Relaxed structures from a DFT study of the reaction H(g) + H* → H2(g) (abstraction by a radical) at a surface Si atom at a step's edge on H-covered 4H-SiC(000-1) with bilayer steps

They can include metastable forms and reference structures, such as a clean host or a free molecule. Learned potentials proposed many of the starting structures, and made any amorphous part.

A slab (C80H71Si80, net moment 1 μB), relaxed in r2SCAN+rVV10 with the first 96 atoms held:
231
Lattice="12.2996 0 0 0 21.3035 0 0 0 20" pbc="T T F"
H 0 0 6
H 3.075 0 6
H 6.15 0 6
H 9.225 0 6
H 1.538 2.663 6
H 4.612 2.663 6
H 7.687 2.663 6
H 10.762 2.663 6
H 0 5.326 6
H 3.075 5.326 6
H 6.15 5.326 6
H 9.225 5.326 6
H 1.538 7.989 6
H 4.612 7.989 6
H 7.687 7.989 6
H 10.762 7.989 6
H 0 10.652 6
H 3.075 10.652 6
H 6.15 10.652 6
H 9.225 10.652 6
H 1.538 13.315 6
H 4.612 13.315 6
H 7.687 13.315 6
H 10.762 13.315 6
H 0 15.978 6
H 3.075 15.978 6
H 6.15 15.978 6
H 9.225 15.978 6
H 1.538 18.641 6
H 4.612 18.641 6
H 7.687 18.641 6
H 10.762 18.641 6
Si 0 0 7.49
Si 3.075 0 7.49
Si 6.15 0 7.49
Si 9.225 0 7.49
Si 1.538 2.663 7.49
Si 4.612 2.663 7.49
Si 7.687 2.663 7.49
Si 10.762 2.663 7.49
Si 0 5.326 7.49
Si 3.075 5.326 7.49
Si 6.15 5.326 7.49
Si 9.225 5.326 7.49
Si 1.538 7.989 7.49
Si 4.612 7.989 7.49
Si 7.687 7.989 7.49
Si 10.762 7.989 7.49
Si 0 10.652 7.49
Si 3.075 10.652 7.49
Si 6.15 10.652 7.49
Si 9.225 10.652 7.49
Si 1.538 13.315 7.49
Si 4.612 13.315 7.49
Si 7.687 13.315 7.49
Si 10.762 13.315 7.49
Si 0 15.978 7.49
Si 3.075 15.978 7.49
Si 6.15 15.978 7.49
Si 9.225 15.978 7.49
Si 1.538 18.641 7.49
Si 4.612 18.641 7.49
Si 7.687 18.641 7.49
Si 10.762 18.641 7.49
C 0 1.775 8.117
C 3.075 1.775 8.117
C 6.15 1.775 8.117
C 9.225 1.775 8.117
C 1.538 4.438 8.117
C 4.612 4.438 8.117
C 7.687 4.438 8.117
C 10.762 4.438 8.117
C 0 7.101 8.117
C 3.075 7.101 8.117
C 6.15 7.101 8.117
C 9.225 7.101 8.117
C 1.538 9.764 8.117
C 4.612 9.764 8.117
C 7.687 9.764 8.117
C 10.762 9.764 8.117
C 0 12.427 8.117
C 3.075 12.427 8.117
C 6.15 12.427 8.117
C 9.225 12.427 8.117
C 1.538 15.09 8.117
C 4.612 15.09 8.117
C 7.687 15.09 8.117
C 10.762 15.09 8.117
C 0 17.753 8.117
C 3.075 17.753 8.117
C 6.15 17.753 8.117
C 9.225 17.753 8.117
C 1.538 20.416 8.117
C 4.612 20.416 8.117
C 7.687 20.416 8.117
C 10.762 20.416 8.117
Si 0 1.779 10.002
Si 3.075 1.779 10.002
Si 6.15 1.779 10.002
Si 9.225 1.779 10.002
Si 1.538 4.441 9.998
Si 4.613 4.442 9.999
Si 7.687 4.442 9.999
Si 10.762 4.441 9.998
Si 0 7.103 9.999
Si 3.075 7.103 10
Si 6.15 7.105 10
Si 9.224 7.103 10
Si 1.537 9.76 10
Si 4.61 9.762 9.998
Si 7.689 9.762 9.998
Si 10.762 9.76 10
Si 0 12.422 9.998
Si 3.074 12.422 9.999
Si 6.15 12.42 9.999
Si 9.225 12.422 9.999
Si 1.537 15.089 10.008
Si 4.612 15.088 10.008
Si 7.687 15.088 10.008
Si 10.762 15.088 10.008
Si 0 17.747 10.014
Si 3.075 17.746 10.014
Si 6.15 17.746 10.014
Si 9.225 17.746 10.014
Si 1.538 20.422 9.986
Si 4.612 20.422 9.986
Si 7.687 20.422 9.986
Si 10.762 20.422 9.986
C 1.537 0.889 10.59
C 4.612 0.889 10.59
C 7.687 0.889 10.59
C 10.762 0.889 10.59
C 0 3.555 10.591
C 3.075 3.555 10.591
C 6.15 3.555 10.591
C 9.224 3.555 10.591
C 1.537 6.216 10.582
C 4.614 6.217 10.583
C 7.686 6.217 10.583
C 10.762 6.216 10.582
C 0 8.874 10.631
C 3.075 8.874 10.632
C 6.15 8.881 10.622
C 9.225 8.874 10.632
C 1.537 11.533 10.63
C 4.612 11.532 10.631
C 7.688 11.532 10.631
C 10.762 11.533 10.63
C 0 14.194 10.628
C 3.075 14.194 10.628
C 6.15 14.193 10.628
C 9.225 14.194 10.628
C 0 19.537 10.567
C 3.075 19.537 10.567
C 6.15 19.536 10.567
C 9.225 19.537 10.567
C 1.537 16.866 10.663
C 4.612 16.865 10.664
C 7.687 16.865 10.664
C 10.762 16.866 10.663
H 1.537 0.883 11.692
H 4.613 0.883 11.692
H 7.687 0.883 11.692
H 10.762 0.883 11.692
H 0 3.558 11.692
H 3.075 3.558 11.692
H 6.149 3.558 11.692
H 9.225 3.559 11.692
H 1.537 6.2 11.682
H 4.621 6.21 11.684
H 7.679 6.21 11.684
H 10.762 6.2 11.682
H 0 19.584 11.661
H 3.075 19.584 11.661
H 6.15 19.584 11.661
H 9.225 19.584 11.661
Si 0 8.868 12.512
Si 3.071 8.863 12.513
Si 6.15 8.87 12.504
Si 9.229 8.863 12.513
Si 1.537 11.516 12.52
Si 4.613 11.513 12.52
Si 7.687 11.513 12.52
Si 10.762 11.516 12.52
Si 0 14.173 12.516
Si 3.075 14.172 12.516
Si 6.15 14.17 12.517
Si 9.225 14.172 12.516
Si 1.538 16.842 12.564
Si 4.613 16.841 12.564
Si 7.687 16.841 12.564
Si 10.762 16.842 12.564
H 0 7.466 13.037
H 3.063 7.462 13.036
H 9.237 7.462 13.036
C 1.536 9.736 13.12
C 4.606 9.729 13.127
C 7.693 9.729 13.127
C 10.763 9.736 13.12
C 0 12.397 13.116
C 3.075 12.397 13.117
C 6.15 12.393 13.118
C 9.225 12.397 13.117
C 1.537 15.049 13.114
C 4.613 15.047 13.115
C 7.687 15.048 13.115
C 10.762 15.049 13.114
C 0 17.599 13.313
C 3.075 17.599 13.313
C 6.15 17.598 13.313
C 9.224 17.599 13.313
H 0 18.69 13.302
H 3.076 18.689 13.301
H 6.149 18.689 13.301
H 9.224 18.689 13.302
H 1.536 9.737 14.219
H 4.607 9.732 14.225
H 7.692 9.733 14.225
H 10.764 9.737 14.219
H 0 12.405 14.217
H 3.075 12.405 14.218
H 6.15 12.404 14.219
H 9.225 12.405 14.218
H 1.537 15.037 14.215
H 4.613 15.036 14.216
H 7.687 15.036 14.216
H 10.762 15.037 14.215
H 0 17.298 14.369
H 3.075 17.298 14.37
H 6.15 17.298 14.37
H 9.225 17.297 14.37
